DFT results

DFT-HSE06 predicts that Al on Hf's site next to Al on Hf's site in monoclinic HfO2 (P21/c) (net spin 2 μB at charge +2 and 1 μB at charge +1) (remark: the same atoms are lower as another defect; the host also self-traps holes; from an extrapolated curve; such barriers missed their lab check, and real ones can be far lower) has a classical hole trapping barrier from configuration-coordinate potential energy curves, defect charge +1 before capture of 0.18 eV and a Marcus barrier for hole capture in charge state +1 of 0.18 eV.
DD-r2SCAN gives F on O's site next to a vacancy of O in α-quartz SiO2 (P3221) (net spin 1 μB at charge 0 and 0 μB at charge -1, in a metastable form at charge -1) (remark: such barriers missed their lab check, and real ones can be far lower) a classical electron-capture energy barrier from the crossing of the configuration-coordinate curves, initial charge 0 of 0.17 eV and a Marcus electron-capture barrier, q = 0 of 0.15 eV.
DFT-r2SCAN gives S on Si's site next to Sb on Si's site in diamond cubic Si (Fd-3m) (net spin 0 μB at charge +1 and 1 μB at charge 0) (remark: it has rearranged away from the named sites; depends on the cell's size; from an extrapolated curve; such barriers missed their lab check, and real ones can be far lower) a classical electron-capture energy barrier from the crossing of the configuration-coordinate curves, initial charge +1 of 0.01 eV.
DFT-r2SCAN gives Ir on Al's site in wurtzite AlN (P63mc) (net spin 1 μB at charge +1 and 2 μB at charge 0) (remark: from an extrapolated curve; such barriers missed their lab check, and real ones can be far lower) a classical electron-capture energy barrier from the crossing of the configuration-coordinate curves, initial charge +1 of 2.08 eV and a classical hole trapping barrier from configuration-coordinate potential energy curves, defect charge 0 before capture of 0.58 eV.
DFT-r2SCAN gives Ni on Ti's site in anatase TiO2 (I41/amd) (net spin 2 μB at charge +2 and 1 μB at charge +1) (remark: the same atoms are lower as another defect; one charge would lose its carrier to a band; the host also self-traps holes; from an extrapolated curve; such barriers missed their lab check, and real ones can be far lower) a classical hole trapping barrier from configuration-coordinate potential energy curves, defect charge +1 before capture of 0.22 eV and a Marcus barrier for hole capture in charge state +1 of 0.20 eV.
DFT-r2SCAN predicts that substitutional Be on the Al site in alpha-Al₂O₃ (spin magnetic moments of 2 and 1 μB in charge states +1 and 0, respectively) (remark: from an extrapolated curve; such barriers missed their lab check, and real ones can be far lower) has a classical hole trapping barrier from configuration-coordinate potential energy curves, defect charge 0 before capture of 0.10 eV and a Marcus barrier for hole capture in charge state 0 of 0.10 eV.
DFT-r2SCAN predicts that S on O's site next to a vacancy of O in beta-Ga2O3 (C2/m) (on the O site with 3 Ga neighbours at a mean 1.91 Å and the O site with 3 Ga neighbours at a mean 1.91 Å, net spin 0 μB at charge +2 and 1 μB at charge +1, in a metastable form at charge +2) (remark: one charge is never the lowest (negative U); one vibration describes it poorly; from an extrapolated curve; such barriers missed their lab check, and real ones can be far lower) has a classical electron-capture energy barrier from the crossing of the configuration-coordinate curves, initial charge +2 of 0.14 eV and a Marcus electron-capture barrier, q = +2 of 0.10 eV.
HISS gives C on Si's site next to interstitial F in 4H-SiC (P63mc) (on the hexagonal site of Si, net spin 1 μB at charge 0 and 0 μB at charge -1, in a metastable form at charge -1) (remark: one charge is never the lowest (negative U); the pair isn't bound at some charges; such barriers missed their lab check, and real ones can be far lower) a classical electron-capture energy barrier from the crossing of the configuration-coordinate curves, initial charge 0 of 0.04 eV, a Marcus electron-capture barrier, q = 0 of 0.06 eV and a Marcus barrier for hole capture in charge state -1 of 1.93 eV.
HISS predicts that substitutional Os on the Ga site in cubic GaP (spin magnetic moments of 2 and 3 μB in charge states -1 and -2, respectively) (remark: the spin is unsure; such barriers missed their lab check, and real ones can be far lower) has a classical electron-capture energy barrier from the crossing of the configuration-coordinate curves, initial charge -1 of 0.06 eV and a Marcus electron-capture barrier, q = -1 of 0.05 eV.
HISS predicts that substitutional Pd on the Zr site in monoclinic ZrO₂ (total magnetic moment 2 μB for q = +2 and 1 μB for q = +1, metastable configuration at q = +1) (remark: the same atoms are lower as another defect; the host also self-traps holes; such barriers missed their lab check, and real ones can be far lower) has a classical hole trapping barrier from configuration-coordinate potential energy curves, defect charge +1 before capture of 0.01 eV and a Marcus barrier for hole capture in charge state +1 of 0.01 eV.
DFT-HSE06 gives substitutional Ag on the Mg site in MgO (Fm3̄m) (spin magnetic moments of 1 and 0 μB in charge states 0 and -1, respectively) (remark: from an extrapolated curve; such barriers missed their lab check, and real ones can be far lower) a classical hole trapping barrier from configuration-coordinate potential energy curves, defect charge -1 before capture of 0.46 eV.
DD-r2SCAN gives N on O's site in hexagonal La2O3 (P-3m1) (net spin 1 μB at charge +6 and 0 μB at charge +5, in a metastable form at charge +5) (remark: it has rearranged away from the named sites; one charge is never the lowest (negative U); an unsure charge correction; the host also self-traps holes; from an extrapolated curve; such barriers missed their lab check, and real ones can be far lower) a classical hole trapping barrier from configuration-coordinate potential energy curves, defect charge +5 before capture of 0.10 eV and a Marcus barrier for hole capture in charge state +5 of 0.11 eV.
HISS predicts that an In–vacancy defect pair (In_Ga–Va_Ga) in wurtzite GaN (spin magnetic moments of 2 and 3 μB in charge states +1 and 0, respectively) (remark: the same atoms are lower as another defect; may be a broken-symmetry spin state; the spin is unsure; the carrier's state changes on the way, so the curve is extrapolated; the carrier changes its orbital on the way; from an extrapolated curve; such barriers missed their lab check, and real ones can be far lower) has a classical electron-capture energy barrier from the crossing of the configuration-coordinate curves, initial charge +1 of 2.17 eV.
HISS predicts that substitutional Na on the In site in bixbyite In₂O₃ (Ia3̄) (on In bonded to 6 O at 2.19 Å on average, magnetization 1 μB per cell at charge +1 and 0 μB per cell at charge 0) (remark: the same atoms are lower as another defect; the carrier changes its orbital on the way; the host also self-traps holes; from an extrapolated curve; such barriers missed their lab check, and real ones can be far lower) has a classical hole trapping barrier from configuration-coordinate potential energy curves, defect charge 0 before capture of 0.01 eV.
DFT-r2SCAN predicts that a vacancy–H defect pair (Va_N–Hᵢ) in beta-Si₃N₄ (P6₃/m) (3-coordinate N site, mean N–Si bond length 1.73 Å, spin-only moments 1 μB (charge +1) and 0 μB (charge 0), charge +1 in a higher-lying local minimum) (remark: one charge is never the lowest (negative U); such barriers missed their lab check, and real ones can be far lower) has a classical electron-capture energy barrier from the crossing of the configuration-coordinate curves, initial charge +1 of 1.72 eV.
DFT-HSE06 predicts that a Ga–vacancy defect pair (Ga_Hf–Va_O) in ordered Hf₀.₅Zr₀.₅O₂ (Pc) (O site, CN = 2 Hf + 1 Zr, ⟨d⟩ = 2.11 Å, M = 1 μB (q = 0) and 0 μB (q = -1)) (remark: one charge is never the lowest (negative U); one vibration describes it poorly; such barriers missed their lab check, and real ones can be far lower) has a classical electron-capture energy barrier from the crossing of the configuration-coordinate curves, initial charge 0 of 0.18 eV and a Marcus electron-capture barrier, q = 0 of 0.06 eV.